Task: estimate the HSE result for In₂Ga₄PAs₅ (Pmm2, #25) (uniaxially strained by -3.6% along [001]) (remark: without LO-TO splitting).
Answer: highest optical phonon frequency at Γ 366 1/cm

Q: What does HSE give for RaPbSe₂ (R3̄m, #166) (remark: without LO-TO splitting)?
A: The highest optical phonon frequency at Γ is 140 1/cm.

Q: What does SevenNet-0 (machine-learned potential) give for PtNiAl₂ (Fm3̄m, #225) (remark: without LO-TO splitting)?
A: The highest optical phonon frequency at Γ is 206 1/cm.

Task: estimate the r²SCAN result for BeZnSi2As4 (I-42m) (remark: without LO-TO splitting).
Answer: highest optical phonon frequency at Γ 526 1/cm

Task: estimate the r²SCAN result for MgCd₃S₂Se₂ (R3m, #160) (remark: without LO-TO splitting).
Answer: highest optical phonon frequency at Γ 320 1/cm

Q: What does r²SCAN give for MgCdTe₂ (Pmn2₁, #31) (remark: without LO-TO splitting)?
A: The highest optical phonon frequency at Γ is 256 1/cm.

Q: What does GGA-PBEsol give for Sc₂N (P3̄m1, #164) (cell parameters taken from Sc₂O) (remark: without LO-TO splitting)?
A: The highest optical phonon frequency at Γ is 475 1/cm.

Q: What does PET-OMat-S (machine-learned potential) give for SrPtTe (I4₁md, #109) (cell parameters taken from BaPtTe) (remark: without LO-TO splitting)?
A: The highest optical phonon frequency at Γ is 146 1/cm.

Q: What does r²SCAN give for Hf4CuGa (I422) (on the lattice of Ta4CuGa) (remark: without LO-TO splitting)?
A: The highest optical phonon frequency at Γ is 283 1/cm.

Q: What does GGA-PBEsol give for SrYAl4 (F-43m) (+1% biaxial strain in the (110) plane) (remark: without LO-TO splitting)?
A: The highest optical phonon frequency at Γ is 346 1/cm.

Task: estimate the GGA-PBEsol result for Nb₅Sn (Cmmm, #65) (remark: without LO-TO splitting).
Answer: highest optical phonon frequency at Γ 251 1/cm

Task: estimate the r2SCAN+D4 result for LiZn₂GaS₄ (I4̄2m, #121) (remark: without LO-TO splitting).
Answer: highest optical phonon frequency at Γ 409 1/cm

Task: estimate the GGA-PBEsol result for TaTiCN (Pmm2, #25) (remark: without LO-TO splitting).
Answer: highest optical phonon frequency at Γ 618 1/cm

Q: What does LDA give for Sn2C (Fm-3m) (remark: without LO-TO splitting)?
A: The highest optical phonon frequency at Γ is 114 1/cm.

Task: estimate the GGA-PBEsol result for LiZn2AlO4 (I-42m) (remark: without LO-TO splitting).
Answer: highest optical phonon frequency at Γ 699 1/cm

Q: What does r²SCAN give for In₄Al₂AsPSb₄ (C2, #5) (under 2 GPa pressure) (remark: without LO-TO splitting)?
A: The highest optical phonon frequency at Γ is 354 1/cm.

Task: estimate the GGA-PBEsol result for MgAu2Al (Fm-3m) (remark: without LO-TO splitting).
Answer: highest optical phonon frequency at Γ 263 1/cm

Task: estimate the GGA-PBEsol result for SrAg₂GaSn (Imm2, #44) (remark: without LO-TO splitting).
Answer: highest optical phonon frequency at Γ 205 1/cm

Q: What does rVV10 give for Ga4Te3Se (Pm) (+4.5% shear strain between [100] and [010]) (remark: without LO-TO splitting)?
A: The highest optical phonon frequency at Γ is 267 1/cm.

Task: estimate the r²SCAN result for HgGa₄Sb₄S (R3m, #160) (cell parameters taken from HgIn₄Sb₄S) (remark: without LO-TO splitting).
Answer: highest optical phonon frequency at Γ 286 1/cm

Task: estimate the PET-OMat-S (machine-learned potential) result for LaRh₂P₂ (I4/mmm, #139) (remark: without LO-TO splitting).
Answer: highest optical phonon frequency at Γ 332 1/cm

Task: estimate the GGA-PBEsol result for ZnCuP (P-62m) (remark: without LO-TO splitting).
Answer: highest optical phonon frequency at Γ 316 1/cm

Task: estimate the r²SCAN result for AlBN₂ (Pmn2₁, #31) (under 8 GPa pressure) (remark: without LO-TO splitting).
Answer: highest optical phonon frequency at Γ 1024 1/cm

Q: What does r²SCAN give for AgHg2InSe3S (Cm) (remark: without LO-TO splitting)?
A: The highest optical phonon frequency at Γ is 287 1/cm.

Task: estimate the GGA-PBEsol result for ZrTiV₂N₄ (Pmmm, #47) (remark: without LO-TO splitting).
Answer: highest optical phonon frequency at Γ 647 1/cm

Task: estimate the r2SCAN+D3(BJ) result for AuF2 (Cmce) (+2% uniaxial strain along [001]) (remark: without LO-TO splitting).
Answer: highest optical phonon frequency at Γ 492 1/cm

Task: estimate the EAM (force field) result for ZrAu₂Al (P6₃/mmc, #194) (remark: without LO-TO splitting).
Answer: highest optical phonon frequency at Γ 230 1/cm

Task: estimate the r²SCAN result for K₅AgO₂S (P4/mmm, #123) (remark: without LO-TO splitting).
Answer: highest optical phonon frequency at Γ 548 1/cm

Q: What does r²SCAN give for In₃Al₂PSb₄ (R3m, #160) (under biaxial strain of +3% in the (0001) plane) (remark: without LO-TO splitting)?
A: The highest optical phonon frequency at Γ is 412 1/cm.

Q: What does GAM give for MgSc₂GeO₆ (P3̄m1, #164) (under biaxial strain of +1.6% in the (0001) plane) (remark: without LO-TO splitting)?
A: The highest optical phonon frequency at Γ is 721 1/cm.

Task: estimate the LDA result for Ca₃SiO₅ (P4̄3m, #215) (cell parameters taken from Ca₃GeO₅) (remark: without LO-TO splitting).
Answer: highest optical phonon frequency at Γ 891 1/cm

Task: estimate the PET-OMAD-S (machine-learned potential) result for Mo4InC2As (P-6m2) (remark: without LO-TO splitting).
Answer: highest optical phonon frequency at Γ 622 1/cm